Calculated properties

According to r2SCAN+rVV10, a neutral P vacancy in TaPO5 (P4/nmm) (28-atom cell, from the pure elements) has a formation enthalpy of 16.62 eV. At the r2SCAN+SOC level, the Vac_Cu⁰ defect in IrCu₂Al₉ (P4/mmm, #123) (48-atom cell, from the pure elements) (remark: doubtful: it includes the strain energy of another functional's geometry) shows a formation enthalpy of 0.76 eV. At the GGA-PBEsol level, a neutral Pd vacancy (site 4 of 4) in Pd9CuIn2 (P4/mmm) (24-atom cell, from the pure elements) shows a formation enthalpy of 1.22 eV. According to MS-PBEl, the Vac_U⁰ defect in UMn₄P₂ (P4₂/mnm, #136) (28-atom cell, from the pure elements) (remark: doubtful: it includes the strain energy of another functional's geometry) has a formation enthalpy of 1.85 eV. At the GGA-PBEsol level, a neutral Co vacancy (site 1 of 2) in RhCo3Al4 (P4/mmm) (32-atom cell, from the pure elements) (remark: doubtful) shows a formation enthalpy of 1.47 eV. At the GGA-PBEsol level, a neutral P vacancy (site 2 of 5) in In3Al3P5As (P1) (24-atom cell, from the pure elements) shows a formation enthalpy of 2.86 eV. At the HSE level, the Na_Ta⁰ defect (site 1 of 2) in NaSr₂Ta₃O₉ (P3̄m1, #164) (45-atom cell, from the pure elements) (remark: doubtful: it includes the strain energy of another functional's geometry) shows a formation enthalpy of -0.71 eV. According to r²SCAN, a neutral Ga-on-Zr antisite in Zr4CuGa (I422) (24-atom cell, from the pure elements) has a formation enthalpy of 0.26 eV. According to r²SCAN, the Vac_Ge⁰ defect in Ti₃TaGe₂Si₆ (C222, #21) (24-atom cell, from the pure elements) has a formation enthalpy of 1.97 eV. At the GGA-PBEsol level, a neutral S vacancy (next to 4 Cd) in Cd2ZnS2Se (Cm) (24-atom cell, from the pure elements) (remark: doubtful: it relaxed to a cell whose proportions differ from the given one's by over 8%) shows a formation enthalpy of 2.32 eV. According to GGA-PBEsol, the Vac_O⁰ defect (2-fold site) in CsFeS₂O₈ (P3̄, #147) (36-atom cell, from the pure elements) (remark: not the ground state) has a formation enthalpy of 2.73 eV. According to GGA-PBEsol, the Vac_Hf⁰ defect in HfNbRh₆ (P4/mmm, #123) (32-atom cell, from the pure elements) has a formation enthalpy of 5.70 eV. At the r2SCAN+rVV10 level, the Vac_Cs⁰ defect in Cs₂MoCl₄I₂ (I4/mmm, #139) (36-atom cell, from the pure elements) (remark: doubtful: it includes the strain energy of another functional's geometry) shows a formation enthalpy of 4.76 eV. According to r²SCAN, a neutral Co vacancy in MnCoAl2 (Fm-3m) (32-atom cell, from the pure elements) has a formation enthalpy of 1.94 eV. At the rev-vdW-DF2 level, the Vac_O⁰ defect (5-fold site) in C₂BiO₃ (C2/m, #12) (36-atom cell, from the pure elements) shows a formation enthalpy of 3.74 eV. According to HSE, the Vac_Mo⁰ defect in ZrNbMoIr (F4̄3m, #216) (32-atom cell, from the pure elements) (remark: doubtful: it includes the strain energy of another functional's geometry) has a formation enthalpy of 1.20 eV. At the LDA level, the Va_Mo⁰ defect in VMo₂ (I4/mmm, #139) (27-atom cell, Mo-rich) (remark: doubtful: it includes the strain energy of another functional's geometry) shows a formation enthalpy of 4.53 eV. According to GGA-PBEsol, the Mg_Sc⁰ defect in MgY₂Sc (P4mm, #99) (32-atom cell, from the pure elements) has a formation enthalpy of -0.06 eV. According to PBEsol+D3(BJ), a neutral Te vacancy (site 3 of 3) in InGa7Te3Se5 (P3m1) (48-atom cell, from the pure elements) (remark: doubtful: it includes the strain energy of another functional's geometry) has a formation enthalpy of 0.81 eV. According to LDA, a neutral N interstitial in As (P-3m1) (36-atom cell, from the pure elements) (remark: doubtful: it includes the strain energy of another functional's geometry) has a formation enthalpy of 1.48 eV. According to r2SCAN+D3(BJ), a neutral Sb interstitial in Ga5AlAs2Sb4 (Pm) (24-atom cell, from the pure elements) has a formation enthalpy of 3.43 eV. According to r2SCAN+D3(BJ), the Ga_Sn⁰ defect in Ag₂GaSnSe₄ (I4̄, #82) (40-atom cell, from the pure elements) has a formation enthalpy of -1.28 eV. At the r²SCAN level, a neutral Mg vacancy (site 1 of 3) in Mg5NiO6 (C2/m) (36-atom cell, from the pure elements) (remark: doubtful: two programs disagree under PBEsol) shows a formation enthalpy of 6.64 eV. According to LDA, a neutral Ga vacancy (site 2 of 4) in InGa4AlP6 (Pmm2) (24-atom cell, from the pure elements) (remark: doubtful: it includes the strain energy of another functional's geometry) has a formation enthalpy of 4.54 eV.